Computed values

crystal	symmetry	system	method	remark	result
CuRhO2	P63/mmc	temperature: 300, grain: 50	Boltzmann equation in PET-MAD, on a structure that the potential relaxed and DFT didn't	-	mean phonon thermal conductivity κ_ph at 300 K and 50 nm grain size from the Boltzmann transport equation with a machine-learned interatomic potential 20.49 W/m-K
C1 Si2 Ti6	P-62m	-	DFT-PBEsol	-	ρ_el-ph (T = 300 K, lowest-resistivity direction) 8.30 uOhm cm; resistivity anisotropy ρ_max/ρ_min 6.46; ρ_ph(77 K) from Ziman's resistivity formula 1.32 uOhm cm; phonon-limited TCR at 300 K 0.426 % per K; Drude transport lifetime τ_tr at T = 300 K 29.7 fs; ħω_p (PBEsol) 2.94 eV
Li3 Pd2 Tl4(01-11) slab	P-3m1	-	DFT-r2SCAN	-	surface energy γ 0.53 J/m2
Ca1 Mn4 O5	I-4	-	r2SCAN+U	-	proportion of the positive part of the thermal expansion coefficient α at 300 K cancelled by phonons with Grüneisen parameter γ < 0, from r2SCAN with a Hubbard U correction 72 %; fully quasiharmonic direction-averaged coefficient of linear thermal expansion at 300 K (r²SCAN+U) 1.8 ppm/K
O5 Pb1 Ti2	Pbam	-	DFT-HSE06	-	calculated E_g 2.96 eV
Cd1 P3 Y1 Zn2	Cmc2_1	-	DFT-PBEsol	-	calculated E_g 0.37 eV
K3Na3Ni4O8	P1	-	r2SCAN+U	-	calculated density 3.36 g cm⁻³
Cd2 S2 Se6 Si3	P2	bands: hse06, direction: fastest, kelvin: 300, field: 100, length: 50	ensemble Monte Carlo (on r2SCAN's valleys corrected by HSE06)	-	peak electron drift velocity 1.07 10⁷ cm/s; field E at which electron v_d reaches 90% of v_max 95 kV/cm; field E_peak of maximum electron drift velocity 150 kV/cm; percentage fall in electron velocity from its maximum on doubling the field 21 %; drift velocity of electrons in an electric field of 100 kV/cm 0.98 10⁷ cm/s; ensemble-averaged electron energy at a field strength of 100 kV/cm 0.107 eV
C4 Mo3 Re1	P-6m2	-	DFT-r2SCAN	-	bulk elastic modulus 385 GPa
Cr1 Fe2 Li1 O8 V2	P4_32_12	-	r2SCAN+U	-	calculated density 4.62 g cm⁻³; energy relative to competing phases -2 meV per atom
LiMo3O6	P6322	-	DFT-r2SCAN	-	total magnetic moment per atom 0.00 μB/atom
Ga2 I3 Tl1(10-2) slab	P2_1/m	-	r2SCAN+rVV10	-	surface energy γ 0.26 J/m2
Al1 B8 Mg2 Sc1	P6/mmm	-	DFT-r2SCAN	-	V/N 9.4 Å3/atom
3R-MoS2	R3m	-	r2SCAN+rVV10	-	total magnetic moment per atom 0.00 μB/atom
ZnAl2S4 (zinc thioaluminate)	Fd-3m	-	r2SCAN+rVV10	-	vertical energy gap from the conduction band edge to the next band up 0.00 eV; smallest separation ΔE_min to the next band for near-edge hole states 0.00 eV; m_h* along the lightest direction 0.73 mₑ; largest principal effective mass of holes 0.73 mₑ; energy separation between the VBM and the opposite-spin valence band edge 0.00 eV; splitting between the top two valence bands at the VBM 0.33 eV
Pb2MgMoO6	Pnma	-	r2SCAN+U	-	bulk elastic modulus 91 GPa
Mo1 O6 Sb2	P-1	-	r2SCAN+rVV10	-	E_f -1.77 eV per atom
Bi1 Te1 Y1	I4/mmm	-	r2SCAN+rVV10	-	E_f -1.19 eV per atom
Tl2MgNiAl10F36	P-1	-	DFT-HSE06	-	calculated E_g 6.57 eV
CsPbF3 (cesium lead fluoride)	Amm2	(111) surface	r2SCAN+rVV10	-	surface energy γ 0.20 J/m2
Ir2B	P42/mnm	-	DFT-HSE06	-	calculated density 17.73 g cm⁻³; energy relative to competing phases 364 meV per atom
ordered RbNaSnSbBr0.5Cl0.5(11-26) slab	R3m	-	r2SCAN+rVV10	may be polar	surface energy γ 0.49 J/m2
F1 In1 Nb4 O5(001) slab	P4/mmm	-	DFT-r2SCAN	-	vacuum work function 3.78 eV
ordered Mg0.25Zn0.75SiP2	P-4	-	r2SCAN+rVV10	-	V/N 19.3 Å3/atom